Calculated properties

cadmium monoxide (CdO), 2D form by LDA -> formation energy -0.79 eV per atom
KLaHf2O6 (I-42m) by MACE-MPA-0 (machine-learned potential) -> formation energy -3.44 eV per atom
filled skutterudite LaFe4P12 by RPBE (remark: doubtful: it includes the strain energy of another functional's geometry) -> formation energy -0.51 eV per atom
tetragonal Sc2Ru3Cu3C2 (P-4m2) by PBE -> formation energy -0.08 eV per atom
orthorhombic IrSbSe (Pca21) by PBEsol -> formation energy -0.49 eV per atom
trigonal Au2In6Bi (P-3m1) by PBE+D3(BJ) (remark: doubtful: it includes the strain energy of another functional's geometry) -> formation energy -0.10 eV per atom
rhombohedral Nb4ZrN5 (R-3m) by r2SCAN (remark: doubtful: it includes the strain energy of another functional's geometry) -> formation energy -1.31 eV per atom
rhombohedral yttrium monoaluminate (YAlO3) (R32) by PBEsol -> formation energy -3.22 eV per atom [lab value: YAlO3 (perovskite, Pnma): formation enthalpy = -1813.4 kJ/mol (298 K)]